Computed values

Se4 Ti1 Zn2 (I-42m) by DFT (PBEsol) -> enthalpy of formation -0.7 eV atom⁻¹
Pt2 Si3 (P6_3/mmc), under 8 GPa pressure by TASK -> DOS near E_F (about ±0.2 eV) 0.207 states/eV per atom
Bi4 S2 Se1 (R-3m) by DFT-LDA -> DOS near E_F (about ±0.2 eV) 0.157 states/eV per atom
Pb2 S3 Sn1 (Pmmn), (001) in-plane biaxial strain of +1% by HSE06 hybrid DFT -> out-of-plane strain normal to (001) -0.024 %
Li3 Np1 O4 (Fmmm) by DFT (PBEsol) -> V/N 10 A^3/atom
Cu2 In1 Sb1 (P2_1/m) by PET-OMat-S (machine-learned potential) -> compression modulus 62 GPa
In1 Sb1 Sn1 (R3m) by PET-OMAD-S (machine-learned potential) -> V/N 29 A^3/atom
Ag3 S4 Zr1 (P-43m) by HSE06 hybrid DFT -> DOS near E_F (about ±0.2 eV) 0.541 states/eV per atom
Zr2Hf2Ge3 (C2/m) by r2SCAN meta-GGA -> mean Hf-site bond distance (CN = 4) 2.655 Å
gamma-copper(I) chloride by PBE0 -> calculated lowest direct bandgap 2.376 eV; vs measured: band gap = 3.4 eV (direct)
Co1 Ni3 (P-6m2) by N12 (remark: doubtful: the average over energy may be far from the value at the Fermi level itself, and can even change the other way) -> DOS near E_F (about ±0.2 eV) 1.472 states/eV per atom
In1 Mn2 Rh3 (P4/mmm), uniaxial [001] strain of -0.8% by DFT (PBEsol) -> strain energy per atom 0.484 meV per atom, stress along the uniaxial loading direction (positive for tension) -1.334 GPa
ordered Ba0.5Sr0.5RuO3 (Imm2) by DFT (PBEsol) -> enthalpy of formation -1.9 eV atom⁻¹
α-molybdenum diboride (P6/mmm) by WC -> DOS near E_F (about ±0.2 eV) 0.489 states/eV per atom, avg. Fermi velocity v_F 6.460 10⁵ m/s
Cu1 Pt2 Sc1 (P4/mmm) by DFT (PBEsol) -> enthalpy of formation -0.9 eV atom⁻¹
C6H2B2F2Se4 (P-1) by rev-vdW-DF2 -> m_e* 1.21 m₀